DFT results

Within PET-MAD-S 1.6 (machine-learned potential), Al5P2Sb3 (#44) is found to have a lowest optical phonon at the zone centre (negative if imaginary) of 60.03 cm⁻¹, a mean lattice thermal conductivity at 300 K of 27.10 W/(m K) and a mean lattice thermal conductivity at 300 K with a single isotope of each element of 27.58 W/(m K).
Within r²SCAN, GeSi7 (Pmm2) (+3% uniaxial strain along [001], other dimensions held) is found to have a mean distance to the nearest neighbour of 2.382 Å, a shortest distance from Si to its first shell of neighbours of 2.374 Å and a longest distance from Si to its first shell of neighbours of 2.423 Å.
Within GGA-PBEsol, In2AlPSb2 (#119) is found to have a lowest optical phonon at the zone centre (negative if imaginary) of 46.27 cm⁻¹, a mean lattice thermal conductivity at 300 K of 13.95 W/(m K), a lattice thermal conductivity across the c axis at 300 K of 15.95 W/(m K), a lattice thermal conductivity along the c axis at 300 K of 9.946 W/(m K) and a mean lattice thermal conductivity at 300 K with a single isotope of each element of 14.05 W/(m K).
scheelite ScVO4 was studied in DFT-LDA, where its static dielectric constant equals 21.9.